Y2O2(O2) in C2/m | r2SCAN+rVV10 | K0 148 GPa
BaSrMgMoO6 in F-43m | DFT-PBEsol | K0 137 GPa
CuAl4O8H3 in R-3m | DFT-r2SCAN | K0 188 GPa
HoCuO3 in No. 62 | r2SCAN+U | K0 152 GPa
Mo3Re2Si3 in No. 87 | DFT-r2SCAN | K0 280 GPa
Be2GeS4 in I-42m | r2SCAN+rVV10 | K0 66 GPa
Hf4C3F2 in P-3m1 | r2SCAN+D4 | K0 91 GPa
RhIrSb2S2 in No. 4 | DFT-r2SCAN | K0 140 GPa
ordered Sn0.5Ge0.5Te in No. 160 | r2SCAN+rVV10 | K0 35 GPa
Sr2HfTaO6 in No. 14 | r2SCAN+rVV10 | K0 178 GPa
Ba2PrAsS2 in I4/mmm | r2SCAN+rVV10 | K0 54 GPa
Ba3AlN3 in P-1 | DFT-r2SCAN | K0 41 GPa